First-principles data

According to r2SCAN, N at the O position in monoclinic HfO₂ (threefold O site, charge +4, 1 unpaired electron(s), N relaxed off-site into an interstitial-plus-vacancy-like configuration) has a displacement of N from the lattice site of 1.05 Å.